formula  system  functional  remark  result
mono-F-terminated Si(111), one F per top-layer Si  etch step (*Si)3Si• + COF2(g) → (*Si)3SiF + COF(g) (the dangling bond taking F from COF2), 1.15 nm^2 surface supercell  transition-state theory on HSE06-D3(BJ)//r²SCAN+rVV10  this method missed its lab check on barriers; semilocal DFT tends to lower or remove radicals' barriers  lg(r/s⁻¹) per free surface site at 25 °C, starting from the gas at a pressure of 1 Torr -18.1; lg(r/s⁻¹) per free surface site at 250 °C, starting from the gas at a pressure of 1 Torr -8.9; lg(r/s⁻¹) per free surface site at 600 °C, starting from the gas at a pressure of 1 Torr -3.8; base-10 logarithm of the forward rate constant in s⁻¹ at 25 °C, with the adsorbed state as the initial state -11.2; base-10 logarithm of the forward rate constant in s⁻¹ at 250 °C, with the adsorbed state as the initial state -0.7; base-10 logarithm of the forward rate constant in s⁻¹ at 600 °C, with the adsorbed state as the initial state 4.9
α-cristobalite SiO2(101) with 2.4 OSiMe3 and 2.4 OH per nm²  etch step (*O)Si(CH3)3 + HF(g) → *OH + SiF(CH3)3(g) (HF breaking the last Si-O back bond), 1.63 nm² cell  transition-state theory on RPBE//r²SCAN+rVV10  r2SCAN+rVV10 missed its lab check on barriers  lg(r/s⁻¹) per free surface site at 25 °C, starting from the gas at a pressure of 1 Torr -19.6; lg(r/s⁻¹) per free surface site at 250 °C, starting from the gas at a pressure of 1 Torr -10.3; lg(r/s⁻¹) per free surface site at 600 °C, starting from the gas at a pressure of 1 Torr -5.2